| Formula | Space group | System | Theory | Remark | Result |
|---|---|---|---|---|---|
| WIr2In | P4/mmm | - | HSE06 | without LO-TO splitting | highest-frequency Γ mode without LO–TO splitting 211 1/cm |
| CsNa2RhCl6 | R-3 | P = 4 GPa | r²SCAN | - | V/N 25.0 Å3/atom |
| PdPt7Si4 | I-42m | - | HSE06 | - | formation energy -0.86 eV per atom |
| Fe2CuAl3 | P4/mmm | [110] axis strained uniaxially by -1.5% | r²SCAN | without LO-TO splitting | highest-frequency Γ mode without LO–TO splitting 367 1/cm |
| LaRhBiO6 | P312 | - | GGA-PBEsol | - | lowest ω_opt(Γ) (< 0 if imaginary) 94.89 1/cm |
| Li3GaI4 | I4/mmm | - | r²SCAN | - | V/N 29.8 Å3/atom |
| Sc2AsO2 | I4/mmm | - | GGA-PBEsol | - | formation energy -2.64 eV per atom |
| Rb3LuBrCl5 | P1 | - | r²SCAN | doubtful | directional harmonic mean hole mass ⟨1/mh*⟩⁻¹ 4.977 m₀ |
| LaCu2GaGe | I4mm | - | GGA-PBEsol | - | formation energy -0.54 eV per atom |
| K2PbSnCl6 | R3 | - | r²SCAN | without LO-TO splitting | highest-frequency Γ mode without LO–TO splitting 241 1/cm |
| WCuAl4 | P4/mmm | - | EAM (force field) | doubtful: it relaxed to a cell whose proportions differ from the given one's by over 8% | V/N 19.2 Å3/atom |
| Ga2S2BrI | Pmm2 | - | r²SCAN+D3(BJ) | - | ρ 4.546 g cm⁻³; mean NN distance 2.496 angstrom; a-axis lattice constant 3.623 angstrom; b 4.981 angstrom; cell parameter along the c axis 8.305 angstrom; mean bond length between the Ga site and its 6 nearest neighbours 2.525 angstrom |
| TiAuAg2 | I4/mmm | fixed ScAuAg2 cell | PBEsol+DMFT | - | largest lasting magnetic moment of any d shell in the paramagnetic regime 0.918 μ_B; maximum short-time (τ = 0) d-shell moment 1.846 μ_B; mass enhancement m*/m 1.809 |
| NbReSeTe3 | P3m1 | - | optB88-vdW | - | mean density of states in a window of roughly ±0.2 eV centred on EF 0.813 states/eV per atom; near-EF spin polarization 2.48 % |
| K2AlInTe4 | I-42m | - | r²SCAN+D3(BJ)-ATM | - | static relative permittivity 9.5 |
| Ta2Pd | P4/nmm | - | GGA-PBEsol | - | bulk modulus K 217 GPa |
| Zr3STe5 | P3m1 | - | rVV10 | - | a-axis lattice constant 3.958 angstrom; cell parameter along the c axis 19.89 angstrom; ρ 5.808 g cm⁻³; mean NN distance 2.860 angstrom |
| Na2NiZnO4 | P2/m | +1.2% uniaxial strain along [100] | HISS | doubtful | calculated E_gap 1.80 eV |
| Ga4B3As7 | R3m | - | r²SCAN | - | lowest ω_opt(Γ) (< 0 if imaginary) 43.62 1/cm; mean κ_lat (T = 300 K) 30.72 W/(m·K); κL (⊥ c, 300 K) 33.80 W/(m·K); phonon thermal conductivity along the c-axis at 300 K 24.56 W/(m·K); Tr(κL)/3 at 300 K with zero isotopic mass variance 31.58 W/(m·K) |
| Hf3SnSe8 | P-3m1 | - | r²SCAN+D3(BJ) | - | calculated E_gap 0.00 eV |
| Ca3AsF3 | P21/m | - | BLYP | doubtful | directional harmonic mean hole mass ⟨1/mh*⟩⁻¹ 0.876 m₀ |
| LaTlO3 | P63/mmc | - | r²SCAN+D3(BJ) | without LO-TO splitting | highest-frequency Γ mode without LO–TO splitting 594 1/cm |
| Ca2HgZnTe4 | R3m | - | PET-MAD-S 1.6 (machine-learned potential) | - | formation energy -0.97 eV per atom |
| In3Al3As2Sb4 | P3m1 | - | r²SCAN | - | lowest ω_opt(Γ) (< 0 if imaginary) 27.22 1/cm |